Simulation summary

[WC] Ni3Co2 (space group I4/mmm, #139), (110) face, 3.4 Å film: net moment = 1.17 μB/atom
[DFT-PBEsol] La4Cu8Ge2Sb5P (space group I-42m): density of states within about 0.4 eV of the Fermi level = 0.245 states/eV per atom, energy of mixing from La2Cu4GeSb3 and La2Cu4GeP3 in the P-4m2 structure = -1.090 meV/atom
[PET-OMat-S (machine-learned potential)] In2Pt5Rh (space group Pbam, #55), neutral antisite Pt on the Rh sublattice (Pt_{Rh}), 32-atom cell, from the pure elements: defect formation energy = -0.28 eV
[DFT-PBEsol] BiAg2SbSe4 (space group Imma, #74), (110) face, 11.4 Å film: surface energy = 0.34 J/m2